Calculated properties

Formula  Symmetry  System  Theory  γ_surf [J m⁻²]
MgNb2S4  Pnnm  (010) surface, ending in half a plane of Mg over 2 S  r2SCAN meta-GGA  0.8
CsTaB2O6  Pmn21  (110) surface, ending in O (out of BO2) over BO (out of BO2) and 2 O  r2SCAN meta-GGA  0.9
InNb4Ti  Cmmm  (110)-oriented surface, top layer a half layer of In, then Nb  r2SCAN meta-GGA  2.2
antifluorite Mg2Si  -  (110)-oriented surface, top layer Mg2Si, then Mg2Si  r2SCAN meta-GGA  0.9
Ba3S4I2  C2/c  (110)-oriented surface, top layer I, then S  r²SCAN+rVV10  0.5
spinel Sc2ZnSe4  -  (111)-oriented surface, top layer a half layer of Sc, then Zn  r2SCAN meta-GGA  0.7
Ag2Te4O11  P-1  (001)-oriented surface, top layer a half layer of Te, then Ag  r2SCAN meta-GGA  0.6
Al7Sr8  P2_13  (100)-oriented surface, top layer Sr, then Sr and 2 Sr  r2SCAN meta-GGA  0.6